At the anisotropic Eliashberg theory in PBEsol level, Zr2TiN3 (No. 164) shows an anisotropic Eliashberg Tc of 8.5 K. According to anisotropic Eliashberg theory in PBEsol, ScHfRu2 (No. 225) has an anisotropic Eliashberg Tc of 0.0 K. At the anisotropic Eliashberg theory in PBEsol level, Li4H (No. 166) shows an anisotropic Eliashberg Tc of 3.1 K. At the anisotropic Eliashberg theory in PBEsol level, MgZrHg6 (Fm-3m) shows an anisotropic Eliashberg Tc of 1.1 K.